DFT results

Calculations on tetragonal ZrYTe in I4/mmm, #139 with r2SCAN+rVV10 yield a theoretical density of 6.89 g/cm³, a decomposition energy (negative if stable) of 53 meV per atom, a cohesive energy E_c of 5.27 eV atom⁻¹ and a total DOS at the Fermi energy of 0.54 per eV per atom.
Calculations on Sc2CI2 in R-3m with optB86b-vdW yield a theoretical density of 5.16 g/cm³ and a total DOS at the Fermi energy of 0.074 per eV per atom.
Calculations on hexagonal Ir₆BaB₃ in P6̄m2, #187 with r2SCAN meta-GGA yield a theoretical density of 14.15 g/cm³, a decomposition energy (negative if stable) of 245 meV per atom, a cohesive energy E_c of 6.46 eV atom⁻¹ and a total DOS at the Fermi energy of 0.62 per eV per atom.
With r2SCAN meta-GGA, we obtain for hexagonal AlNiTb in P6̄2m, #189 a theoretical density of 7.51 g/cm³, a decomposition energy (negative if stable) of 6 meV per atom and a total DOS at the Fermi energy of 0.75 per eV per atom.
Calculations on triclinic Mo₂V₂O₁₁ in P1̄, #2 with r2SCAN+rVV10 yield a theoretical density of 4.11 g/cm³ and a decomposition energy (negative if stable) of 20 meV per atom.
With r2SCAN meta-GGA, we obtain for trigonal AlCeSi₂ in P3̄m1, #164 a theoretical density of 4.45 g/cm³, a decomposition energy (negative if stable) of -7 meV per atom, a cohesive energy E_c of 4.76 eV atom⁻¹ and a total DOS at the Fermi energy of 0.41 per eV per atom.
Calculations on wolframite-type ScTaO4 in P2/c with r2SCAN meta-GGA yield a theoretical density of 6.89 g/cm³, a decomposition energy (negative if stable) of -71 meV per atom and a cohesive energy E_c of 7.37 eV atom⁻¹.
Calculations on NaCl-type thorium monoantimonide with r2SCAN meta-GGA yield a theoretical density of 9.07 g/cm³, a cohesive energy E_c of 5.34 eV atom⁻¹ and a total DOS at the Fermi energy of 0.74 per eV per atom.
With r2SCAN meta-GGA, we obtain for BaPd(SeO3)2 in C2/m a theoretical density of 4.84 g/cm³, a decomposition energy (negative if stable) of 3 meV per atom and a cohesive energy E_c of 4.21 eV atom⁻¹.
Calculations on trigonal Sn₂PtIr in P3̄m1, #164 with DFT (PBE) yield a theoretical density of 12.72 g/cm³, a decomposition energy (negative if stable) of -15 meV per atom, a cohesive energy E_c of 5.20 eV atom⁻¹ and a total DOS at the Fermi energy of 0.41 per eV per atom.
With r2SCAN meta-GGA, we obtain for rock-salt NaF in Fm-3m a theoretical density of 2.88 g/cm³, a decomposition energy (negative if stable) of -639 meV per atom and a cohesive energy E_c of 3.93 eV atom⁻¹. As measured, it has a density of 2.79 g/cm³ (cubic, single crystal, 298 K) and a cohesive energy of 760 kJ/mol (atomization energy of the solid, per formula unit).
With DFT (PBE), we obtain for trigonal Th₂BaN₃ in P3̄m1, #164 a theoretical density of 9.28 g/cm³, a decomposition energy (negative if stable) of 0 meV per atom, a cohesive energy E_c of 6.37 eV atom⁻¹ and a total DOS at the Fermi energy of 0.27 per eV per atom.
Calculations on Ti5Al2C4 in R-3m with r2SCAN meta-GGA yield a theoretical density of 4.13 g/cm³, a decomposition energy (negative if stable) of 60 meV per atom, a cohesive energy E_c of 6.35 eV atom⁻¹ and a total DOS at the Fermi energy of 0.31 per eV per atom.
With r2SCAN meta-GGA, we obtain for beta-beryllium nitride a theoretical density of 2.70 g/cm³, a decomposition energy (negative if stable) of 31 meV per atom and a cohesive energy E_c of 5.38 eV atom⁻¹. When it is measured, the density is 2.71 g/cm³ (β, hexagonal, theoretical density).
With r2SCAN meta-GGA, we obtain for Hg3Te2Br2 in I213 a theoretical density of 7.34 g/cm³, a decomposition energy (negative if stable) of -49 meV per atom and a cohesive energy E_c of 1.66 eV atom⁻¹. Experimentally, Hg3Te2Br2 (I213) has a density of 7.59 g/cm³ (cubic, calculated from X-ray cell).
With r2SCAN+rVV10, we obtain for monoclinic ThP₂ in P2₁/m, #11 a theoretical density of 7.23 g/cm³, a cohesive energy E_c of 5.75 eV atom⁻¹ and a total DOS at the Fermi energy of 0.095 per eV per atom.